At the r2SCAN+rVV10 level, the band of the bend of OH bonded to Si (mixed with the Si-O stretch of OH bonded to Si; the lower in wavenumber of 2 such; 3 modes per cell) at the reacting site after the step Hf-O-H* + TiCl4 → Hf-O-TiCl3* + HCl (earlier: HfCl4 binds at O-H and loses Cl as HCl, then H2O replaces the grafted group's Cl with OH, releasing HCl (three times)) on α-cristobalite SiO2(101) with 4.9 single silanols per nm² (1.6 nm² cell) (remark: such values missed their lab check in r2SCAN+rVV10; the product may have lower forms) shows a harmonic wavenumber (intensity-weighted mean) of 888 cm-1 and a harmonic wavenumber with D in place of H of 721 cm-1.